Relaxed structures from a DFT study of CrSi2 (P6222); C40 structure, in tension along [2-1-10]

They can include metastable forms, forms that only their symmetry keeps from distorting, and reference structures, such as a clean host or a free molecule. Many lattices were held, and may come from another functional.

The crystal (CrSi2), relaxed in r2SCAN with its tensile strain held at 1% and its other strains free:
{"group": "C222", "cell": {"a": 4.409, "b": 7.554, "c": 6.299}, "sites": [["Cr", "2c", 0, 0.5, 0.5], ["Cr", "4k", 0.25, 0.25, 0.8334], ["Si", "4h", 0, 0.1666, 0.5], ["Si", "8l", 0.2491, 0.0827, 0.1668]]}

The crystal (CrSi2), relaxed in r2SCAN with its tensile strain held at 2.5% and its other strains free:
{"group": "C222", "cell": {"a": 4.475, "b": 7.547, "c": 6.278}, "sites": [["Cr", "2b", 0, 0.5, 0], ["Cr", "4k", 0.25, 0.25, 0.3334], ["Si", "4g", 0, 0.1674, 0], ["Si", "8l", 0.249, 0.0822, 0.667]]}

The crystal (CrSi2), relaxed in r2SCAN with its tensile strain held at 5% and its other strains free:
{"group": "C222", "cell": {"a": 4.584, "b": 7.537, "c": 6.245}, "sites": [["Cr", "2c", 0, 0.5, 0.5], ["Cr", "4k", 0.25, 0.25, 0.8337], ["Si", "4h", 0, 0.1688, 0.5], ["Si", "8l", 0.2487, 0.0814, 0.1674]]}

The crystal (CrSi2), relaxed in r2SCAN with its tensile strain held at 7.5% and its other strains free:
{"group": "C222", "cell": {"a": 4.693, "b": 7.531, "c": 6.211}, "sites": [["Cr", "2a", 0, 0, 0], ["Cr", "4k", 0.25, 0.25, 0.6661], ["Si", "4g", 0, 0.3298, 0], ["Si", "8l", 0.2484, 0.4194, 0.3322]]}

The crystal (CrSi2), relaxed in r2SCAN with its tensile strain held at 10% and its other strains free:
{"group": "C222", "cell": {"a": 4.802, "b": 7.533, "c": 6.177}, "sites": [["Cr", "2c", 0, 0.5, 0.5], ["Cr", "4k", 0.25, 0.25, 0.8342], ["Si", "4h", 0, 0.1718, 0.5], ["Si", "8l", 0.2479, 0.0798, 0.1683]]}

The crystal (CrSi2), relaxed in r2SCAN with its tensile strain held at 12.5% and its other strains free:
{"group": "C222", "cell": {"a": 4.911, "b": 7.534, "c": 6.142}, "sites": [["Cr", "2c", 0, 0.5, 0.5], ["Cr", "4k", 0.25, 0.25, 0.8345], ["Si", "4h", 0, 0.1735, 0.5], ["Si", "8l", 0.2474, 0.0791, 0.1688]]}

The crystal (CrSi2), relaxed in r2SCAN with its tensile strain held at 15% and its other strains free:
{"group": "C222", "cell": {"a": 5.02, "b": 7.543, "c": 6.106}, "sites": [["Cr", "2c", 0, 0.5, 0.5], ["Cr", "4k", 0.25, 0.25, 0.8347], ["Si", "4h", 0, 0.1756, 0.5], ["Si", "8l", 0.2468, 0.0784, 0.1695]]}

The crystal (CrSi2), relaxed in r2SCAN with its tensile strain held at 20% and its other strains free:
{"group": "C222", "cell": {"a": 5.239, "b": 7.569, "c": 6.007}, "sites": [["Cr", "2a", 0, 0, 0], ["Cr", "4k", 0.25, 0.25, 0.665], ["Si", "4g", 0, 0.3187, 0], ["Si", "8l", 0.2465, 0.4229, 0.3283]]}

The crystal (CrSi2), relaxed in r2SCAN with its tensile strain held at 17.5% and its other strains free:
{"group": "C222", "cell": {"a": 5.13, "b": 7.553, "c": 6.059}, "sites": [["Cr", "2c", 0, 0.5, 0.5], ["Cr", "4k", 0.25, 0.25, 0.8348], ["Si", "4h", 0, 0.1784, 0.5], ["Si", "8l", 0.2469, 0.0778, 0.1704]]}

The crystal (CrSi2), relaxed in r2SCAN with its tensile strain held at 22.5% and its other strains free:
{"group": "C222", "cell": {"a": 5.348, "b": 7.602, "c": 5.937}, "sites": [["Cr", "2a", 0, 0, 0], ["Cr", "4k", 0.25, 0.25, 0.6652], ["Si", "4g", 0, 0.3142, 0], ["Si", "8l", 0.2489, 0.4232, 0.3266]]}

The crystal (CrSi2), relaxed in PBEsol with its tensile strain held at 1% and its other strains free:
{"group": "C222", "cell": {"a": 4.413, "b": 7.559, "c": 6.304}, "sites": [["Cr", "2c", 0, 0.5, 0.5], ["Cr", "4k", 0.25, 0.25, 0.8334], ["Si", "4h", 0, 0.1669, 0.5], ["Si", "8l", 0.2496, 0.0829, 0.1668]]}

The crystal (CrSi2), relaxed in PBEsol with its tensile strain held at 2.5% and its other strains free:
{"group": "C222", "cell": {"a": 4.478, "b": 7.551, "c": 6.282}, "sites": [["Cr", "2c", 0, 0.5, 0.5], ["Cr", "4k", 0.25, 0.25, 0.8334], ["Si", "4h", 0, 0.1677, 0.5], ["Si", "8l", 0.2495, 0.0823, 0.167]]}

The crystal (CrSi2), relaxed in PBEsol with its tensile strain held at 5% and its other strains free:
{"group": "C222", "cell": {"a": 4.587, "b": 7.541, "c": 6.247}, "sites": [["Cr", "2d", 0, 0, 0.5], ["Cr", "4k", 0.25, 0.25, 0.1664], ["Si", "4h", 0, 0.3309, 0.5], ["Si", "8l", 0.2494, 0.4185, 0.8326]]}

The crystal (CrSi2), relaxed in PBEsol with its tensile strain held at 7.5% and its other strains free:
{"group": "C222", "cell": {"a": 4.697, "b": 7.534, "c": 6.211}, "sites": [["Cr", "2b", 0, 0.5, 0], ["Cr", "4k", 0.25, 0.25, 0.3337], ["Si", "4g", 0, 0.1706, 0], ["Si", "8l", 0.2492, 0.0807, 0.6677]]}

The crystal (CrSi2), relaxed in PBEsol with its tensile strain held at 10% and its other strains free:
{"group": "C222", "cell": {"a": 4.806, "b": 7.535, "c": 6.176}, "sites": [["Cr", "2b", 0, 0.5, 0], ["Cr", "4k", 0.25, 0.25, 0.3341], ["Si", "4g", 0, 0.1723, 0], ["Si", "8l", 0.249, 0.0799, 0.6683]]}

The crystal (CrSi2), relaxed in PBEsol with its tensile strain held at 12.5% and its other strains free:
{"group": "C222", "cell": {"a": 4.915, "b": 7.531, "c": 6.138}, "sites": [["Cr", "2c", 0, 0.5, 0.5], ["Cr", "4k", 0.25, 0.25, 0.8339], ["Si", "4h", 0, 0.174, 0.5], ["Si", "8l", 0.2487, 0.0792, 0.1686]]}

The crystal (CrSi2), relaxed in PBEsol with its tensile strain held at 15% and its other strains free:
{"group": "C222", "cell": {"a": 5.024, "b": 7.536, "c": 6.094}, "sites": [["Cr", "2a", 0, 0, 0], ["Cr", "4k", 0.25, 0.25, 0.6659], ["Si", "4g", 0, 0.3239, 0], ["Si", "8l", 0.2487, 0.4215, 0.3306]]}

The crystal (CrSi2), relaxed in PBEsol with its tensile strain held at 20% and its other strains free:
{"group": "C222", "cell": {"a": 5.243, "b": 7.568, "c": 5.991}, "sites": [["Cr", "2c", 0, 0.5, 0.5], ["Cr", "4k", 0.25, 0.25, 0.8343], ["Si", "4h", 0, 0.1812, 0.5], ["Si", "8l", 0.2494, 0.4224, 0.1719]]}

The crystal (CrSi2), relaxed in PBEsol with its tensile strain held at 17.5% and its other strains free:
{"group": "C222", "cell": {"a": 5.133, "b": 7.552, "c": 6.046}, "sites": [["Cr", "2a", 0, 0, 0], ["Cr", "4k", 0.25, 0.25, 0.6658], ["Si", "4g", 0, 0.3214, 0], ["Si", "8l", 0.2497, 0.4219, 0.3295]]}

The crystal (CrSi2), relaxed in RPBE with its tensile strain held at 1% and its other strains free:
{"group": "C222", "cell": {"a": 4.472, "b": 7.663, "c": 6.377}, "sites": [["Cr", "2b", 0, 0.5, 0], ["Cr", "4k", 0.25, 0.25, 0.3334], ["Si", "4g", 0, 0.1665, 0], ["Si", "8l", 0.2489, 0.0827, 0.6668]]}

The crystal (CrSi2), relaxed in RPBE with its tensile strain held at 2.5% and its other strains free:
{"group": "C222", "cell": {"a": 4.539, "b": 7.654, "c": 6.356}, "sites": [["Cr", "2a", 0, 0, 0], ["Cr", "4k", 0.25, 0.25, 0.6665], ["Si", "4g", 0, 0.3327, 0], ["Si", "8l", 0.2488, 0.4178, 0.3331]]}

The crystal (CrSi2), relaxed in RPBE with its tensile strain held at 5% and its other strains free:
{"group": "C222", "cell": {"a": 4.649, "b": 7.646, "c": 6.32}, "sites": [["Cr", "2c", 0, 0.5, 0.5], ["Cr", "4k", 0.25, 0.25, 0.8336], ["Si", "4h", 0, 0.1687, 0.5], ["Si", "8l", 0.2485, 0.0813, 0.1673]]}

The crystal (CrSi2), relaxed in RPBE with its tensile strain held at 7.5% and its other strains free:
{"group": "C222", "cell": {"a": 4.76, "b": 7.641, "c": 6.284}, "sites": [["Cr", "2c", 0, 0.5, 0.5], ["Cr", "4k", 0.25, 0.25, 0.8338], ["Si", "4h", 0, 0.1701, 0.5], ["Si", "8l", 0.2482, 0.0806, 0.1676]]}

The crystal (CrSi2), relaxed in RPBE with its tensile strain held at 10% and its other strains free:
{"group": "C222", "cell": {"a": 4.871, "b": 7.641, "c": 6.249}, "sites": [["Cr", "2b", 0, 0.5, 0], ["Cr", "4k", 0.25, 0.25, 0.3342], ["Si", "4g", 0, 0.1717, 0], ["Si", "8l", 0.2478, 0.0798, 0.6681]]}

The crystal (CrSi2), relaxed in RPBE with its tensile strain held at 12.5% and its other strains free:
{"group": "C222", "cell": {"a": 4.981, "b": 7.642, "c": 6.213}, "sites": [["Cr", "2b", 0, 0.5, 0], ["Cr", "4k", 0.25, 0.25, 0.3343], ["Si", "4g", 0, 0.1735, 0], ["Si", "8l", 0.2474, 0.0791, 0.6686]]}

The crystal (CrSi2), relaxed in RPBE with its tensile strain held at 15% and its other strains free:
{"group": "C222", "cell": {"a": 5.092, "b": 7.651, "c": 6.173}, "sites": [["Cr", "2a", 0, 0, 0], ["Cr", "4k", 0.25, 0.25, 0.6653], ["Si", "4g", 0, 0.3244, 0], ["Si", "8l", 0.247, 0.4215, 0.3305]]}

The crystal (CrSi2), relaxed in RPBE with its tensile strain held at 20% and its other strains free:
{"group": "C222", "cell": {"a": 5.314, "b": 7.675, "c": 6.064}, "sites": [["Cr", "2c", 0, 0.5, 0.5], ["Cr", "4k", 0.25, 0.25, 0.8346], ["Si", "4h", 0, 0.181, 0.5], ["Si", "8l", 0.2481, 0.0774, 0.1717]]}

The crystal (CrSi2), relaxed in RPBE with its tensile strain held at 17.5% and its other strains free:
{"group": "C222", "cell": {"a": 5.203, "b": 7.663, "c": 6.12}, "sites": [["Cr", "2b", 0, 0.5, 0], ["Cr", "4k", 0.25, 0.25, 0.3346], ["Si", "4g", 0, 0.1782, 0], ["Si", "8l", 0.2479, 0.0779, 0.6704]]}
